Simulation summary

formula, space group, case, functional, remark, smallest-magnitude principal value of the ¹⁹⁵Pt hyperfine tensor [MHz], intermediate-magnitude principal value of the ¹⁹⁵Pt hyperfine tensor [MHz], principal component of A(¹⁹⁵Pt) with the largest absolute value [MHz], core-polarization term of ¹⁹⁵Pt A_iso [MHz]
4H-SiC, P63mc, "Pt on Si's site, 4H polytype, charge -2, spin 1, on the hexagonal site of Si, about C3v symmetry, nucleus: Pt with 4 C at 2.09 to 2.13 Å, part of the defect and with the most spin", HSE06, "transition-metal guests' couplings missed their lab check; the ground state is unsure; much of the isotropic part may be the PAW potential's error; the orbital term is left out, and may be large", -297, -297, -778, -506